PBE+D3(BJ) gives the Al4P3As (11-20) surface (R3m, No. 160) (9.8 Å film) a VBM depth below vacuum of 5.6 eV.
WC predicts that Ta6CN2 (P-31m, No. 162) has an average DOS within approximately ±0.4 eV of the Fermi level of 0.325 states/eV per atom.
PET-OMAD-S (machine-learned potential) gives the point defect Al(Pb) in In-Sn-Pb compound In4Sn3Pb (I-42m, No. 121) (1 in 4) a substitution energy E_sub of 0.3 eV.
DFT (PBE) predicts that the (001) surface of Si2C (Fd-3m) (10.1 Å film) has a vacuum work function of 4.0 eV.
DFT (PBEsol) predicts that the (110) surface plane of Hf-Cu compound HfCu (Pm-3m, No. 221) (4.5 Å film) has a nearest-neighbor distance averaged over all atoms of 2.596 angstrom, a height difference between the highest and lowest nuclei in the film of 2.289 angstrom and a closest atom–atom distance of 2.596 angstrom.
PET-OMat-S (machine-learned potential) predicts that the manganese cobalt arsenide MnCoAs (Pmm2, No. 25) has a bulk modulus B of 124 GPa.
DFT (PBEsol) gives SnMg4Si3N8 (P3m1, No. 156) a mass density of 3.700 g/cm^3, a nearest-neighbor distance averaged over all atoms of 1.827 angstrom, a cell parameter a of 6.331 angstrom, a c-axis length of 5.330 angstrom, an average Si nearest-neighbor distance of 1.650 angstrom and an average Sn nearest-neighbor distance of 1.977 angstrom.
DFT (PBEsol) predicts that the (0001) surface plane of Mo-Ru compound MoRu3 (P63/mmc, No. 194) (6.5 Å film) has a surface formation energy of 2.9 J m-2.
r2SCAN meta-GGA predicts that the neutral point defect V(As) in Zn2SiGeAs4 (I-4, No. 82) (40-atom cell, from the pure elements) (remark: doubtful) has a ΔE_f of 2.6 eV.
DFT (PBE) gives a free-standing 2D crystal of CdI2-type MgBr2 (1 layer) a VBM depth below vacuum of 7.3 eV.
PBEsol+D3(BJ) predicts that HgZn3S4 (Cm) (remark: doubtful: it includes the strain energy of another functional's geometry) has a ΔH_f of -0.7 eV atom⁻¹.
DFT (PBEsol) gives the (11-20) surface plane of cadmium zinc oxide CdZnO2 (R3m, No. 160) (6.7 Å film) a nearest-neighbor distance averaged over all atoms of 1.960 angstrom, a height difference between the highest and lowest nuclei in the film of 5.478 angstrom and a closest atom–atom distance of 1.859 angstrom.